DFT results

Formula & Symmetry & Theory & Re ε$_r$ at 633 nm wavelength & Im(ε) at 633 nm \\
\hline
ZrSbH & P$\bar{6}$m2, No. 187 & r²SCAN & 2.9 & 27 \\
In$_4$Rh$_4$Ba$_3$ & I$\bar{4}$3m, No. 217 & r²SCAN & -2.1 & 11 \\
Cu$_2$Pd$_3$Ca$_3$ & Cmcm, No. 63 & r²SCAN & -4.1 & 12 \\
Au2InTe & P4/mmm & r²SCAN & -12 & 21 \\
Zn$_3$Au$_7$ & C2/m, No. 12 & r²SCAN & -13 & 7.6 \\
Ti10Al3Sb3 & P-62m & r²SCAN & -4.0 & 21 \\
Al$_2$GaPdRh$_2$Hf$_3$ & Amm2, No. 38 & r²SCAN & 7.5 & 25 \\
Rh3CuGa4 & I4/mmm & r²SCAN & -4.3 & 16 \\